Computed values

DFT (r2SCAN) run on Bi2WO6 (Aea2) finished: conduction-band effective mass = 1.70 m₀
r2SCAN+rVV10 run on Ba2NpSnS6 (P21/c) finished: V/N = 26.1 A^3/atom
DFT (r2SCAN) run on Ca3Ge2P4 (P2_1/c) finished: stiffness matrix element C44 = 50.2 GPa, stiffness matrix element C55 = 48.8 GPa, stiffness matrix element C66 = 40.1 GPa, stiffness matrix element C15 = -9.7 GPa, stiffness matrix element C25 = 8.5 GPa, stiffness matrix element C35 = -1.6 GPa
r2SCAN shifted to the HSE06 gap run on GaSbO4 (I41md) finished: static refractive index n(0) = 1.94, high-frequency dielectric constant ε_∞ = 3.76, 589 nm refractive index = 1.97, long-wavelength birefringence = 0.086, double refraction for 589 nm light = 0.083, Abbe number V_d = 34
r2SCAN+rVV10 run on Tl5US5 (C2/m) finished: average Bader volume of Tl = 31.6 Å3, average Bader volume of U = 18.9 Å3, average Bader volume of S = 27.6 Å3
r2SCAN+rVV10 run on AlTe (P-6m2) finished: conduction-band effective mass parallel to the ab plane = 0.36 m₀, effective mass of electrons along the crystallographic c axis = 1.1 m₀
DFT (r2SCAN) run on LiBa2B5O10 (P2_1/m) finished: stiffness matrix element C46 = -0.5 GPa
DFT (r2SCAN) run on Zr6PtSn (Pm-3) finished: DOS at the Fermi level (SOC included) = 1.10 per eV per atom
DFT (r2SCAN) run on FrK2PtO2 (Pnnm) finished: V/N = 25.1 A^3/atom
DFT (r2SCAN) run on Nb14VRu (P4/mmm) finished: V/N = 17.4 A^3/atom
r2SCAN+U run on GdVF6 (Fm-3m) finished: F 2p orbital occupancy per atom = 5.6, occupied F 2p band center relative to the valence band maximum = -4.69 eV
DFT (r2SCAN) run on Sc4P3Te (P6_3/mmc) finished: bulk modulus K = 93 GPa